1. bare (110)-oriented niobium surface, ordered monolayer of the carboxylic acid C19H38O2 (R-COOH → RCOO* + ½ H2, R = octadecyl), 3.72 molecules/nm², 2 per cell: rev-vdW-DF2 (remark: this kind of calculation missed its lab check; a carboxylate has bent over, and binds through its carbon too) monolayer thickness (top atom of the uncoated surface to top atom of the molecules, excluding H) 17.0 Å
2. monoclinic ZrO2 (space group P21/c), Al on Zr's site next to Ga on Zr's site, charge -1, spin 1/2, about C1 symmetry, nucleus: Zr with 7 O at 2.03 to 2.29 Å, 2.23 Å from the atom with the most spin: HSE06 (remark: this charge is never the stable one; the isotropic part lacks core polarization) ⁹¹Zr dipolar hyperfine term T (A∥ = a<sub>iso</sub> + 2T) -0.63 MHz
3. MoSi<sub>2</sub> (molybdenum disilicide) (space group No. 139), molybdenum-site calcium (CaMo): optB86b-vdW on r2SCAN geometries (remark: not checked against measurements; may not be converged with the cell's size) Ca impurity formation energy, referenced to bulk Ca and bulk Mo 4.04 eV
4. [Ce(C<sub>2</sub>H<sub>6</sub>O<sub>2</sub>)(H<sub>2</sub>O)<sub>6</sub>]3+ cation in aqueous media, square antiprismatic, doublet, ligand bound by 2 alcohol OH, protonated at coordinated alcohol O ×2; ligand, in any protonation state: ethylene glycol: ωB97M-V/SMD//B3LYP-D4 with 12 explicit outer waters sum of IAO charges on the outer-shell water molecules 0.74 e
5. amorphous InGaZnO4, O atom (bonded to 1 In, 1 Ga and 1 Zn; 2.95 Å from the defect) at an O vacancy holding one H (charge -1; as H on metal; the missing O was bonded to 2 Ga and 1 Zn; nearest metals Ga at 1.5 Å, Ga at 1.5 Å, Zn at 2.0 Å, Zn at 3.8 Å and In at 3.8 Å): HSE06 on r2SCAN geometries (remark: such values missed their lab check; a learned potential made the glass; metals trap two of the electrons, and in HSE06 such forms are almost never as stable as charge +1) C_Q(¹⁷O) 5.55 MHz
6. the reaction HfH(NH)F* → HfH(NH)* + F* on Hf/N-terminated HfN(100): RPBE//rev-vdW-DF2 E<sub>a</sub> from the adsorbed reactant 1.47 eV
7. m-WO<sub>3</sub>(001), clean surface, etch step *OH + *OH → *O + H2O(g) (H2O forming from OH and a neighbouring OH; once the site has reacted with 2 HCl), 1.08 nm² slab cell: r2SCAN+rVV10 (remark: not checked against measurements; other bonds change too; the initial surface may have a lower form) E<sub>rxn</sub> to the separated products, best site found 0.67 eV
8. bare amorphous Al2O3, surface Al atom (bonded to 5 O, and to O of the adsorbate; 0.9 Å below the adsorbate-free surface's top heavy atom) beside intact adsorbed acetylacetone (enol), coverage 0.90 per nm²: PBEsol ΔSCF on r2SCAN+rVV10 geometries (remark: one small patch, and a learned potential made the glass; its calibration, in a metal, may not carry over; at best metastable, as a reacted form is lower) binding energy E<sub>b</sub> of the aluminum 2p3/2 level with respect to the vacuum level of the surface without adsorbates (calibrated to one measured line) 79.97 eV
9. alpha-quartz silica, fluorine–hafnium defect pair (FO–HfSi), spin-polarized, total moment 1 μB at charge state 0 and 0 μB at charge state -1, not the lowest-energy structure but a metastable one at charge state -1: HISS + one-dimensional multiphonon theory with HSE06 coupling (remark: it has rearranged away from the named sites; one charge is never the lowest (negative U); one vibration describes it poorly; such values missed their lab check badly, and real capture can be far faster) direct nonradiative multiphonon electron capture cross section at T = 300 K, initial charge state 0 4.1e-17 cm²
10. zinc-blende GeSi, germanium-site selenium (SeGe): HSE06 (remark: unreliable, as a larger cell changes the relaxation energy greatly) relaxation energy E<sub>rel</sub> (electron capture, initial charge +2) 0.09 eV
11. amorphous In-Zn-O with In:Zn = 1:1, Zn atom (bonded to 4 O; 2.32 Å from the defect) at an O vacancy holding one H (charge +1; as H on metal; the missing O was bonded to 2 In and 2 Zn; nearest metals Zn at 1.9 Å, In at 2.1 Å, In at 2.2 Å, Zn at 2.3 Å and Zn at 3.0 Å): HSE06 on r2SCAN geometries (remark: such values missed their lab check; a learned potential made the glass) ⁶⁷Zn C_Q -18.6 MHz
12. fluorinated m-HfO<sub>2</sub>(001), 7.6 F nm⁻² in bridging sites, recoil ejection of Hf from the surface, kick 25° from the outward normal at a random open azimuth to the Hf atom, which has 4 Hf-O and 2 Hf-F bonds to the surface and lies 1.13 Å below the highest atom, 1.06 nm² cell at 0 K: PBEsol on r2SCAN geometries (remark: not checked against measurements) ΔE for removal of neutral Hf to infinity (all atoms frozen) 25.34 eV